DFT results

BEEF-vdW predicts that TiCu₂SeTe₂ (space group Cmc2₁, no. 36) has a heat of formation of -0.38 eV per atom.
PET-OMat-S (machine-learned potential) gives MgMnGe (space group P4/nmm) a heat of formation of -0.22 eV per atom.
optPBE-vdW predicts that PdRuTi₄ (space group P4/mmm, no. 123) has a heat of formation of -0.49 eV per atom.
r2SCAN gives AlInZrTa (space group P4mm, no. 99) a heat of formation of -0.25 eV per atom.
RPA@r2SCAN predicts that Ru3PtAl4 (space group R-3m) has a heat of formation of -0.84 eV per atom.
PBEsol predicts that AlTi2C (space group Cmmm) has a heat of formation of -0.26 eV per atom.
PBEsol gives Ti₂Zr₂C₃N (space group R3̄m, no. 166) a heat of formation of -1.13 eV per atom.
rev-vdW-DF2 predicts that HfPd5Al4 (space group P4/mmm) (remark: doubtful: it includes the strain energy of another functional's geometry) has a heat of formation of -0.83 eV per atom.
optB88-vdW gives As₂Sb₂S₃Te₃ (space group P2/m, no. 10) (remark: doubtful: it includes the strain energy of another functional's geometry) a heat of formation of -0.10 eV per atom.
HSE06 predicts that AlCoLa₂O₆ (space group R3̄, no. 148) (remark: doubtful: it includes the strain energy of another functional's geometry) has a heat of formation of -2.97 eV per atom.
HSE06 predicts that GaIrSrO₆ (space group P312, no. 149) (remark: doubtful: it includes the strain energy of another functional's geometry) has a heat of formation of -1.33 eV per atom.
PET-OMAD-S (machine-learned potential) gives InAl2P2Sb (space group Cm) a heat of formation of -0.30 eV per atom.
SevenNet-l3i5 (machine-learned potential) predicts that Cd₃Mg₄Se₅Te₂ (space group R3m, no. 160) has a heat of formation of -0.79 eV per atom.
r2SCAN gives Sn₃InZn₄La₄ (space group Pm, no. 6) a heat of formation of -0.63 eV per atom.
HSE06 predicts that CsTaF6 (space group R-3m) has a heat of formation of -3.38 eV per atom.
r2SCAN gives Al₃Ru (space group P6₃/mmc, no. 194) a heat of formation of -0.59 eV per atom.
r2SCAN gives WCdSe₄ (space group P2/c, no. 13) (remark: doubtful: it includes the strain energy of another functional's geometry) a heat of formation of -0.30 eV per atom.
LDA predicts that Ti2SiSbTe2 (space group P-4m2) has a heat of formation of -0.53 eV per atom.
PBEsol gives Sc₅LuSe₄S₄ (space group P1̄, no. 2) a heat of formation of -1.90 eV per atom.
PET-OMat-S+D3(BJ) (machine-learned potential) gives C18H4Br4N4S4 (space group P-1) a heat of formation of 0.08 eV per atom.
In the lab, CdGeAs2 (I-42d) shows a formation enthalpy of -64.8 kJ/mol. r2SCAN predicts that chalcopyrite CdGeAs₂ has a heat of formation of -0.15 eV per atom.
HSE06 gives In₄NP₂As (space group P3m1, no. 156) (remark: doubtful: it includes the strain energy of another functional's geometry) a heat of formation of -0.09 eV per atom.
vdW-DF2 predicts that NiHf₂Si₃ (space group Fmmm, no. 69) has a heat of formation of -0.35 eV per atom.
PBEsol predicts that PdBa₄ (space group Pm3̄m, no. 221) has a heat of formation of -0.22 eV per atom.
PBEsol predicts that CrNb₂TiN₄ (space group R3m, no. 160) has a heat of formation of -1.19 eV per atom.
PBEsol predicts that Heusler SnCo₂Zr (space group Fm3̄m, no. 225) (remark: doubtful) has a heat of formation of -0.40 eV per atom.
HSE06+D3(BJ) predicts that TaTe2 (space group R-3m) has a heat of formation of -0.41 eV per atom.
HSE06 gives AsSb2S4 (space group R-3m) (remark: doubtful: it includes the strain energy of another functional's geometry) a heat of formation of 0.02 eV per atom.
rev-vdW-DF2 gives NiTeBr (space group C2/m, no. 12) a heat of formation of -0.37 eV per atom.
OFR2 predicts that Ir₅W (space group Amm2, no. 38) (remark: doubtful: it includes the strain energy of another functional's geometry) has a heat of formation of -0.16 eV per atom.
MACE-MPA-0 (machine-learned potential) gives AgGaO2 (space group P3m1) a heat of formation of -1.30 eV per atom.
PBEsol predicts that MgCaRb₂Sb₂ (space group Ima2, no. 46) has a heat of formation of -0.69 eV per atom.